| compound | symmetry | case | functional | remark | result | experimental value |
|---|---|---|---|---|---|---|
| BiInO3(0 1 0) surface | Pnma | terminated by a half layer of BiO over O, from the bulk band edges | r2SCAN | - | valence band maximum below the vacuum level 5.09 eV | - |
| hcp Al | P63/mmc | (10-10) surface, ending in Al over Al | r2SCAN | - | vacuum work function 4.20 eV | Al (Fm-3m): work function = 4.1 eV (gate electrode metal) |
| Tm3B5O12 | Pmna | silicon dopant on a boron site, Wyckoff site 4h, x = 0, y = 0.46, z = 0.85, growth conditions giving the lowest defect formation energy | r2SCAN with HSE06 band edges | - | formation energy at the VBM for charge state +1 -3.45 eV; formation energy at the VBM for charge state -1 9.27 eV | - |
| FeB-type TiSi(1 0 0) surface | - | terminated by Ti over Si | r2SCAN | - | scalar surface stress ½ Tr f (positive if tensile) -1.3 N/m | - |
| 3R beta-CuSCN | R3m | O on N's site | r2SCAN with HSE06 band edges | - | (-/0) acceptor level above the valence band 1.39 eV; (-/0) acceptor level below the conduction band 2.03 eV | - |
| ordered InSb0.25As0.75 | P-43m | Mn at infinite dilution | r2SCAN+rVV10 | it replaces In | enthalpy of solution at saturation 0.87 eV; solute relaxation volume -11.2 Å³ per solute atom; impurity moment μ_imp 4.0 Bohr magnetons | - |
| MnNb3Se6 | P6322 | (0001) surface, ending in Mn over 3 Se | r2SCAN | - | vacuum work function 3.32 eV | - |
| K2UBr6 | P-31m | - | r2SCAN+rVV10 | - | monolayer ionization energy 6.14 eV; monolayer EA 5.04 eV; net magnetic moment of the monolayer 2 μB per formula unit; monolayer thickness between outermost atomic centers 3.21 Å; monolayer strain on release from the crystal 0.5 %; centre-to-centre layer separation in the crystal 6.39 Å | - |
| pseudocubic Si3P4 | P-43m | (111) surface, ending in P over 3 P and, on the other side, ending in 3 Si over 3 P | r2SCAN | - | average surface energy 0.95 J m⁻²; mean tensile surface stress τ (in-plane average) 0.4 N/m | - |
| BaAgAsS3(1 1 0) surface | C2/m | terminated by BaAgS over S | r2SCAN+rVV10 | - | scalar surface stress ½ Tr f (positive if tensile) 0.2 N/m | - |
| SrBiO2Br | Cmcm | thulium dopant on a bismuth site | r2SCAN with HSE06 band edges | - | no-phonon line energy for electron trapping by the defect in charge state +1 3.78 eV; relaxation energy E_rel (electron capture, initial charge +1) 1.51 eV; avg. phonon energy (e⁻ capture at q = +1) 46 meV; lower-bound estimate of the Huang–Rhys parameter S for electron trapping in charge state +1 32.7; classical barrier for nonradiative electron capture in the +1 charge state 0.85 eV; PL band maximum ħω_max for radiative capture of a CBM electron in charge state +1 2.27 eV | - |
| Mg4TiN4 | P-1 | neutral missing nitrogen atom, N-rich chemical potentials, position 2i, (x, y, z) = (0.34, 0.32, 0.53) | r2SCAN | - | E_f (unrelaxed) 3.76 eV; total magnetic moment change ΔM 1 Bohr magnetons | - |
| AgTaS3 | Cmcm | hydrogen at an interstitial site | r2SCAN with HSE06 band edges | - | (0/+) donor level above the valence band 0.36 eV; (0/+) donor level below the conduction band 0.03 eV | - |
| Ag2SO3 | P2_1/c | missing silver atom, site 4e, (x, y, z) = (0.07, 0.02, 0.2), μ limit with the lowest defect E_form | r2SCAN with HSE06 band edges | further charges may be stable | formation energy at the VBM for charge state 0 0.89 eV; formation energy at the VBM for charge state -1 1.56 eV | - |
| Ta0.25Mo0.75 | Im-3m | random-alloy phase | r2SCAN | - | ΔH_f -0.10 eV per atom | - |
| Sc5Pd4Si6(0 0 1) surface | Immm | terminated by Sc over 2 Pd | r2SCAN | - | scalar surface stress ½ Tr f (positive if tensile) 2.1 N/m | - |
| Al4(P2S6)3 | C2 | O on S's site, site 4c at 0.08 0.02 0.76, in the growth that favours it most | r2SCAN+rVV10 with HSE06 band edges | further charges may be stable | midgap formation energy 0.68 eV | - |
| BaAl4S7 | Pmn2_1 | europium dopant on a barium site, at the defect's most favorable μ limit | r2SCAN with HSE06 band edges | further charges may be stable | formation energy at the VBM for charge state 0 0.50 eV; formation energy at the VBM for charge state -1 4.90 eV | - |
| SrAu2P4(0 1 3) surface | Fddd | terminated by a half layer of SrAu2 over P | r2SCAN | - | scalar surface stress ½ Tr f (positive if tensile) 0.3 N/m | - |
| Ba2PtCu | R3m | - | r2SCAN+rVV10 | - | density of states at the Fermi level with spin-orbit coupling 0.96 per eV per atom | - |
| monoclinic PrSc3(BO3)4(1 1 -1) surface | - | terminated by 3 O over ScO, from the bulk band edges | HSE06 | 4f levels left out | valence band maximum below the vacuum level 7.88 eV | - |
| Sr2(CN2)Cl2 | C2/m | Sr vacancy | HSE06 | - | (2-/0) transition level above the valence band 1.68 eV; (2-/0) transition level below the conduction band 3.79 eV | - |
| monoclinic HfO2 | - | defect pair of an yttrium dopant on a hafnium site and a lutetium dopant on a hafnium site | HSE06 | the host may rearrange around Lu_Hf–Y_Hf(+1) | net spin moment at charge +1 1 Bohr magnetons | - |
| full-Heusler Co2CrGa(1 1 1) surface | - | terminated by Cr over Co and, on the other side, terminated by Co over Ga | r2SCAN | - | average surface energy 2.52 J m⁻²; mean tensile surface stress τ (in-plane average) -1.3 N/m | - |
| orthorhombic BiSbSe3 | Pnma | fluorine dopant on a selenium site, crystallographic site 4c, frac. coords. [0.37, 0.25, 0.56] | r2SCAN+rVV10 with HSE06 band edges | further charges may be stable | (-/+) transition level above the valence band 1.24 eV; (-/+) transition level below the conduction band 0.09 eV | - |
| Ba3Sr3Sb2N2 | P63/mmc | O on Sb's site, site 2a at 0 0 0, in the growth that favours it most | r2SCAN+rVV10 with HSE06 band edges | - | formation energy at the VBM for charge state +1 1.42 eV; formation energy at the VBM for charge state 0 2.25 eV; formation energy at the VBM for charge state -1 3.79 eV | - |
| Sc2CrF8 | C2/m | (221) surface, ending in F (out of ScF) over CrF (out of CrF2) and 2 F, from the bulk band edges | r2SCAN+U | - | E_vac − E_CBM 2.95 eV | - |
| Zr6CoAl2(11-20) surface | P-62m | terminated by Zr over 2 Zr | r2SCAN | - | vacuum work function 3.60 eV | - |
| Ba6Au3In | P21/m | neutral In vacancy, In-rich | r2SCAN | - | formation energy E_f 1.04 eV | - |
| BaSr2MgSi2O8 | P-3m1 | Eu on Sr's site, in the growth that favours it most | r2SCAN with HSE06 band edges | Its formation energy is below zero at every Fermi level, so either the crystal takes up this defect in bulk, or a competing phase that would limit it isn't listed | formation energy at the VBM for charge state +1 -2.84 eV; formation energy at the VBM for charge state 0 -0.17 eV | - |
| calcite-type ScBO3 | - | germanium dopant on a boron site, at the defect's most favorable μ limit | r2SCAN with HSE06 band edges | further charges may be stable | midgap formation energy 1.27 eV | - |
| CrAl2(0 1 3) surface | Pnma | terminated by CrAl2 over CrAl2 | r2SCAN | - | vacuum work function 4.35 eV | - |